formula	space group	system	method	remark	result
rhombohedral SrBi2Te4	No. 166	-	r²SCANh	-	calculated direct gap E_g^dir 1.46 eV; density 6.56 g/cc; formation energy with respect to competing phases 38 meV/atom
orthorhombic VNiB	No. 62	-	r2SCAN	-	Wulff-averaged surface energy 3.257 J/m2; proportion of the equilibrium particle surface occupied by the dominant facet type 34 %; Wulff shape flatness 1; elongation of the equilibrium crystal habit 1.04; sphericity of the equilibrium crystal shape 0.95; ΔE_f (5 nm particle) -0.340 eV atom⁻¹
(111)-oriented orthorhombic Nb7B6C3 surface	No. 65	-	r2SCAN	-	E_vac − E_F 3.96 eV
Ba2MnTiO6	R-3m	-	r2SCAN	-	bulk modulus B 143 GPa
rhombohedral Hg13Cd2	No. 166	-	r²SCAN+rVV10	-	average volume per atom 25.1 Å³ per atom
NbNiB2	Pnma	(001) surface	the study of adsorption in HSE06+D4 (starting from r²SCAN's structures)	-	adsorption energy of hydrogen from HSE06 with the D4 dispersion correction -1.09 eV
Ba4TiN4	P-1	-	HSE06	-	calculated direct gap E_g^dir 1.69 eV; calculated band-gap energy (incl. SOC) 1.67 eV
triclinic Li8Ta7WO24	No. 1	-	r2SCAN	-	ΔE_f -2.74 eV atom⁻¹
C15 CaNi2	No. 227	-	r2SCAN	-	elongation of the equilibrium crystal habit 1; Wulff shape flatness 1; Wulff-averaged surface energy 1.235 J/m2; ΔE_f (5 nm particle) 0.021 eV atom⁻¹; sphericity of the equilibrium crystal shape 0.98
rhombohedral GaAlSb2	No. 160	strontium incorporated on the gallium sublattice	a hydrogen-like model (on r²SCAN's band mass)	a hydrogen-like estimate	acceptor level position above E_v 0.03 eV; energy separation between the deepest defect level and the nearest band edge 0.03 eV
tetragonal SmMnSbO	No. 129	-	r2SCAN	-	lowest antisite pair formation energy 4.58 eV
cubic La3PBr3	No. 214	-	r2SCAN	-	total magnetic moment per atom 0.00 μB/atom
triclinic Cu3(AsO4)2 (copper(II) arsenate)	No. 2	-	r2SCAN	-	shear modulus μ 39 GPa; Young's modulus E 98 GPa
tetragonal Ag4TeS5	No. 87	-	r²SCAN+rVV10	-	total magnetic moment per atom 0.00 μB/atom
BaSnO2	C2/c	-	r2SCAN	-	ΔE_f -2.14 eV atom⁻¹
orthorhombic Sc7Rh2Te2	No. 44	-	PBEsol	-	bulk modulus B 85 GPa